Computed values

Calculations on ordered PbZr0.5Ti0.5O3 (No. 99) with r2SCANh (remark: without LO-TO splitting) yield a highest zone-center phonon frequency of 783 cm-1.
With r2SCAN, we obtain for orthorhombic indium(III) tungstate a formation energy of -2.2 eV/atom.
Calculations on KV2Te3 (potassium vanadium telluride) (No. 11) with r2SCAN+rVV10 yield a formation energy of -0.7 eV/atom.
Calculations on hexagonal trilithium antimonide (No. 194) (carriers: electrons) with PBEsol, with the gap widened to HSE06's yield an electronic permittivity with the gap widened to HSE06's of 7.5 and a static permittivity with the gap widened to HSE06's of 11.9.
With HSE06, we obtain for AgCuCdSiTe4 (No. 82) a computed least direct gap of 1.16 eV, a density of 5.71 g/cm³ and an energy above competing phases of 2 meV/atom.
Calculations on ScIn(BO3)2 (No. 148) with G0W0@r2SCAN yield a complexity factor of the holes by G0W0 of 4.2, a hole mass by G0W0, in the lightest direction of 1.37 mₑ, a hole mass by G0W0, in the heaviest direction of 2.90 mₑ, an assured complexity factor of the holes by G0W0 of 4.2 and an assured density-of-states mass of the holes by G0W0 of 4.31 mₑ.
Calculations on D019 Fe3Sn (P63/mmc) (temperature: 300) with Boltzmann equation in r2SCAN yield a mean width of the phonons, as a share of their frequency, at 300 K by the Boltzmann equation in r2SCAN of 4.71 % and a share of the lattice thermal conductivity that is tunnelling between modes at 300 K by the Boltzmann equation in r2SCAN of 13.27 %.
With r2SCAN+rVV10, we obtain for InSb2Te4 (No. 166) a formation energy of -0.2 eV/atom.
With r2SCAN, we obtain for BaZn2Ge2 (barium zinc germanide) (No. 139) a net magnetic moment of 0.0 μB/atom.
Calculations on the Ta-Zn compound Ta6Zn7 (No. 166) with r2SCAN yield a formation energy of -0.2 eV/atom.
With r2SCAN with the gap of HSE06, with independent particles, we obtain for CuAlSnS4 (Imma) a highest principal refractive index at 1550 nm of 2.83.
With Boltzmann equation in the hybrid HSE06, we obtain for CaTbRuH6 (F-43m) (remark: without scattering by electrons; metallic, and in good metals electrons carry most of the heat; the lattice part leaves out scattering by electrons, so may be too high) a ratio of the best direction's lattice thermal conductivity to the worst's at 300 K by the Boltzmann equation in HSE06 of 1.00, a lattice thermal conductivity in its worst direction at 300 K by the Boltzmann equation in HSE06 of 5.36 W/(m K) and a mean lattice thermal conductivity in HSE06 at 300 K of 5.4 W/(m K).
With phonons alone in r2SCAN, at 300 K, we obtain for Th2CN (No. 166) a mean free path of electrons at 300 K in r2SCAN of 6.2 nm.
With r2SCAN+rVV10, we obtain for the (101) surface of CuHg2AlSe4 (copper mercury aluminum selenide) (No. 121) a surface energy of 0.4 J/m2.
With r2SCAN+U+rVV10, without spin-orbit coupling, averaged at 300 K, over all directions, we obtain for barium fluorotitanate (BaTiF6) (No. 225) a mean hole mass of 14.02 mₑ.
Calculations on the (101) surface of ordered ScIn0.5Al0.5 (No. 123) with r2SCAN yield a surface energy of 1.4 J/m2.